Calculated properties

Formula & Space group & System & Theory & Remark & Result \\
\hline
TaVSe4 & P2/m & - & DFT (LDA) & - & DOS within ~0.2 eV of E$_{F}$ 0.577 states/eV per atom; spin polarization around the Fermi energy 12.70 %; largest atomic spin magnetic moment 0.870 μ_B \\
CoRu & Pmma & on the lattice of RuIr & BLYP & - & DOS within ~0.2 eV of E$_{F}$ 1.435 states/eV per atom; Fermi velocity averaged over the Fermi surface 2.669 10⁵ m/s; spin polarization around the Fermi energy -4.54 %; largest atomic spin magnetic moment 1.406 μ_B \\
SnCoIrMn & F-43m & +2% uniaxial strain along [110] & WC & - & DOS within ~0.2 eV of E$_{F}$ 0.272 states/eV per atom; Fermi velocity averaged over the Fermi surface 5.973 10⁵ m/s; spin polarization around the Fermi energy 88.61 %; largest atomic spin magnetic moment 3.412 μ_B \\
AuCdSb & P6$_{3}$mc & - & DFT (LDA) & - & DOS within ~0.2 eV of E$_{F}$ 0.369 states/eV per atom \\
BaRh3Pb2 & P6/mmm & on the lattice of BaRh3Sn2 & AM05 & - & DOS within ~0.2 eV of E$_{F}$ 0.356 states/eV per atom \\
Pt$_{2}$Mg$_{4}$YSr & Amm2 & -1% uniaxial strain along [100] & DFT (r2SCAN) & - & DOS within ~0.2 eV of E$_{F}$ 0.564 states/eV per atom; strain-induced change in total energy 0.446 meV atom⁻¹; uniaxial normal stress (compression negative) -0.632 GPa \\
beta-uranium disilicide & P6/mmm & - & DFT-PBEsol & - & DOS within ~0.2 eV of E$_{F}$ 1.828 states/eV per atom; Fermi velocity averaged over the Fermi surface 1.738 10⁵ m/s; spin polarization around the Fermi energy 43.44 %; largest atomic spin magnetic moment 1.272 μ_B \\
InPdCaGe & R3m & - & DFT (r2SCAN) & - & DOS within ~0.2 eV of E$_{F}$ 0.408 states/eV per atom; Fermi velocity averaged over the Fermi surface 6.729 10⁵ m/s \\
TmKO$_{2}$ & R-3m & - & DFT-PBEsol & - & DOS within ~0.2 eV of E$_{F}$ 1.573 states/eV per atom; Fermi velocity averaged over the Fermi surface 0.340 10⁵ m/s; spin polarization around the Fermi energy -100 %; largest atomic spin magnetic moment 1.803 μ_B \\
YRu & Pm-3m & -0.75% uniaxial strain along [111] & AM05 & - & DOS within ~0.2 eV of E$_{F}$ 0.915 states/eV per atom; Fermi velocity averaged over the Fermi surface 5.325 10⁵ m/s; strain-induced change in total energy 0.312 meV atom⁻¹; uniaxial normal stress (compression negative) -0.731 GPa \\
MnTiTe$_{4}$ & C2/m & +0.8% biaxial strain in the (100) plane & r²SCAN+rVV10 & - & DOS within ~0.2 eV of E$_{F}$ 0.401 states/eV per atom; spin polarization around the Fermi energy 55.76 %; largest atomic spin magnetic moment 3.710 μ_B; strain-induced change in total energy 0.608 meV atom⁻¹; average in-plane stress (tensile positive) 0.493 GPa \\
δ-SnAu & - & +2% biaxial strain in the (0001) plane, other dimensions held & AM05 & - & DOS within ~0.2 eV of E$_{F}$ 0.342 states/eV per atom; Fermi velocity averaged over the Fermi surface 11.49 10⁵ m/s; strain-induced change in total energy 10.77 meV atom⁻¹; average in-plane stress (tensile positive) 3.468 GPa \\
AlCr$_{6}$Si & P4/mmm & - & r²SCAN-L & doubtful & DOS within ~0.2 eV of E$_{F}$ 0.436 states/eV per atom; spin polarization around the Fermi energy -90.61 %; largest atomic spin magnetic moment 2.040 μ_B \\
Ba4Pd & Pm-3m & - & HISS & - & DOS within ~0.2 eV of E$_{F}$ 0.698 states/eV per atom; Voigt–Reuss–Hill shear modulus 7.89 GPa; Hill Young's modulus E$_{H}$ 19.92 GPa; elastic modulus C$_{11}$ 23.52 GPa; elastic modulus C$_{12}$ 9.14 GPa; elastic modulus C$_{44}$ 8.40 GPa \\
NiPtPdTe$_{6}$ & P312 & - & DFT-PBEsol & - & DOS within ~0.2 eV of E$_{F}$ 0.460 states/eV per atom \\
Sc$_{3}$Sb$_{2}$Te & P-3m1 & on the lattice of Y3Sb2Te & DFT-PBEsol & - & DOS within ~0.2 eV of E$_{F}$ 0.451 states/eV per atom; Voigt–Reuss–Hill shear modulus 26.49 GPa; Hill Young's modulus E$_{H}$ 63.18 GPa; elastic modulus C$_{11}$ 69.30 GPa; elastic modulus C$_{12}$ 16.74 GPa; elastic modulus C$_{13}$ 17.58 GPa \\
Ni$_{3}$Pd$_{2}$PtCo$_{4}$ & P4mm & at 15 GPa & hybrid DFT (HSE06) & doubtful: the run may have ended in a false, metastable or unconverged electronic or spin state & DOS within ~0.2 eV of E$_{F}$ 0.493 states/eV per atom; spin polarization around the Fermi energy -54.14 %; largest atomic spin magnetic moment 2.185 μ_B \\
Cd$_{4}$CuIrBa$_{2}$ & Amm2 & - & DFT (LDA) & - & DOS within ~0.2 eV of E$_{F}$ 0.496 states/eV per atom \\
IrTa & P4/nmm & - & rSCAN & - & DOS within ~0.2 eV of E$_{F}$ 0.828 states/eV per atom; Fermi velocity averaged over the Fermi surface 4.327 10⁵ m/s \\
Bi$_{2}$Ti$_{3}$ZrP$_{2}$ & P3m1 & - & DFT (r2SCAN) & - & DOS within ~0.2 eV of E$_{F}$ 0.362 states/eV per atom \\
PbGeSi & P-3m1 & +1.2% biaxial strain in the (0001) plane & DFT (r2SCAN) & - & DOS within ~0.2 eV of E$_{F}$ 0.470 states/eV per atom; average in-plane stress (tensile positive) 0.534 GPa \\
ordered ScSb$_{0.5}$As$_{0.5}$ & R-3m & - & rev-vdW-DF2 & - & DOS within ~0.2 eV of E$_{F}$ 0.185 states/eV per atom; Fermi velocity averaged over the Fermi surface 6.316 10⁵ m/s \\
Ga$_{2}$Ti$_{6}$C & I4/mmm & on the lattice of V6Ga2C & optPBE-vdW & - & DOS within ~0.2 eV of E$_{F}$ 1.153 states/eV per atom \\
Ag$_{3}$Au$_{2}$ & R-3m & - & MS-PBEl & - & DOS within ~0.2 eV of E$_{F}$ 0.269 states/eV per atom \\